{"formula": "NaSb", "sg": "P21/c", "xc": "HSE06", "computed smallest direct gap [eV]": 1.08, "observed": "band gap 0.82 eV"}
{"formula": "tetragonal HgCdSiTe₄", "sg": "I4̄", "xc": "GW (G0W0@r2SCAN)", "computed band gap [eV]": 2.14}
{"formula": "trigonal K₃WO₃(PO₄)", "sg": "P3m1", "xc": "r2SCAN", "crystallographic density Dx [g/cm³]": 3.77, "energy above the convex hull of competing phases [meV atom⁻¹]": 89, "E_coh per atom [eV/atom]": 5.16}
{"formula": "orthorhombic Ca₃AlSb₃", "sg": "Pnma", "xc": "r2SCAN+rVV10", "crystallographic density Dx [g/cm³]": 4.15, "energy above the convex hull of competing phases [meV atom⁻¹]": -12, "E_coh per atom [eV/atom]": 3.70, "observed": "density 4.14 g/cm³ (theoretical density from unit cell)"}